At the r²SCAN level, MgAu3In in P21/m shows an interband contribution to ε$_{2}$ at 3 eV of 6.3 and an interband contribution to ε$_{2}$ at 5 eV of 4.1.

At the r²SCAN level, monoclinic Ti(SeO$_{3}$)$_{2}$ in P2$_{1}$/c shows a stiffness coefficient c$_{11}$ of 109 GPa, a stiffness coefficient c$_{12}$ of 40.8 GPa, a stiffness coefficient c$_{13}$ of 26.1 GPa, a stiffness coefficient c$_{22}$ of 118 GPa, a stiffness coefficient c$_{23}$ of 50.5 GPa and a stiffness coefficient c$_{33}$ of 58.5 GPa.

According to r2SCAN shifted to the HSE06 gap, monoclinic BaPbO$_{2}$ in P2$_{1}$/c has a direct absorption onset at α = 1 μm⁻¹ of 3.09 eV, a computed excess of the optical onset over the energy gap of 0.22 eV, a direct absorption onset at α = 10 μm⁻¹ of 3.54 eV, a direct optical absorption coefficient α at λ = 589 nm of 0.00 per μm and a η$_{max}$ of an ideal 0.5 μm thick solar cell (direct transitions only) of 3.4 %.

According to r²SCAN, trigonal CeGdO$_{2}$S in P3m1 has a gadolinium 4f occupation number per atom of 7.1, an occupied Gd 4f band centre relative to the VBM of -5.56 eV, an oxygen 2p occupation number per atom of 4.8, an occupied O 2p band centre relative to the VBM of -4.86 eV, a sulfur 3p occupation number per atom of 4.7 and an occupied S 3p band centre relative to the VBM of -3.80 eV.

According to r²SCAN, orthorhombic FePd$_{6}$Cu$_{5}$ in Cmmm has a stiffness coefficient c$_{11}$ of 285 GPa, a stiffness coefficient c$_{12}$ of 75.2 GPa, a stiffness coefficient c$_{13}$ of 165 GPa, a stiffness coefficient c$_{22}$ of 288 GPa, a stiffness coefficient c$_{23}$ of 164 GPa and a stiffness coefficient c$_{33}$ of 198 GPa.

At the r2SCAN+rVV10 level, Cd2AsCl in Pmma shows an energy above the ground-state hull of 43 meV atom⁻¹, a cohesive energy E$_{c}$ of 2.35 eV atom⁻¹ and a calculated density of 4.87 g cm⁻³.

According to r2SCAN+U, monoclinic Fe$_{3}$O$_{4}$F$_{2}$ in C2/m has a B/G of 2.11, a compressional wave velocity of 7.42 km/s, a transverse acoustic velocity of 4.00 km/s, a mean sound velocity v$_{m}$ of 4.46 km/s, a T$_{Debye}$ of 604 K and a glass limit of κ$_{lat}$ of 1.8 W/m-K.

At the r²SCAN level, tetragonal Ti$_{2}$NbPt in P4$_{2}$/mmc shows a plasma energy of 3.12 eV, a root-mean-square Fermi velocity of 2.99 ×10⁵ m/s, a ρλ of 16.4 ×10⁻¹⁶ Ω m², a min. plasma freq. of 2.62 eV, a largest principal value of ω$_{p}$ of 3.34 eV and an electrical resistivity times electron mean free path (ρ·λ) for transport along the best axis of 14.4 ×10⁻¹⁶ Ω m².

At the r²SCAN level, CrFeIr2 in Pmm2 shows a Cr-site μ$_{spin}$ magnitude (incl. SOC) of 2.49 μ_B and a Fe-site μ$_{spin}$ magnitude (incl. SOC) of 3.01 μ_B.

According to r²SCAN, HfV2Pd9 in I4/mmm has an avg. Bader charge (Hf) of 1.85 e, an avg. Bader charge (V) of 1.28 e and an avg. Bader charge (Pd) of -0.49 e.

At the r²SCAN level, monoclinic Y$_{5}$HfAs$_{6}$ in C2/m shows an EFG tensor eigenvalue V$_{zz}$ for Hf of 0.52 ×10²¹ V/m², a Hf-site field-gradient asymmetry parameter of 0.09, an unsigned quadrupole coupling constant (QCC) of Hf of 42.0 MHz and a frequency of the uppermost Hf NQR line of 9.00 MHz.

According to r2SCAN+rVV10, cubic RbPaS$_{3}$ in Pm$\bar{3}$m has a computed E$_{g}$ of 1.50 eV.

According to HSE06, rhombohedral CaBeAsH in R$\bar{3}$m has a computed E$_{g}$ of 1.41 eV.

According to r²SCAN, monoclinic WMn$_{3}$B$_{4}$ in Pm has a tungsten 5d occupation number per atom of 5.0, a band center ε_5d − E$_{F}$ of occupied W states of -3.87 eV, a manganese 3d occupation number per atom of 5.7, a band center ε_3d − E$_{F}$ of occupied Mn states of -2.63 eV, a boron 2p occupation number per atom of 2.7 and a band center ε_2p − E$_{F}$ of occupied B states of -5.26 eV.

According to r²SCAN, orthorhombic U$_{2}$SiO$_{8}$·2H$_{2}$O in Fddd has a computed E$_{g}$ of 2.41 eV.

According to r2SCAN+U+rVV10, triclinic KAg$_{2}$MoBr$_{8}$ in P$\bar{1}$ has a mean Bader atomic volume of potassium of 22.3 Å^3, a mean Bader atomic volume of silver of 19.9 Å^3, a mean Bader atomic volume of molybdenum of 14.6 Å^3 and a mean Bader atomic volume of bromine of 32.8 Å^3.